First-principles data

crystal & system & method & remark & shortest W–W bond [Å] & longest W-W bond distance [Å] & length of the W-Br bond to the adsorbed species [Å] \\
\hline
clean W(110) & surface W atom (bonded to 10 W, and to Br of the adsorbate; level with the adsorbate-free surface's top heavy atom; one of 4 alike) beside reacted HfBr4 (split into Br2Hf (on W) and 2 × Br (on W)), coverage 0.88 per nm² & r2SCAN+rVV10 & other products may be lower & 2.69 & 3.18 & 2.68 \\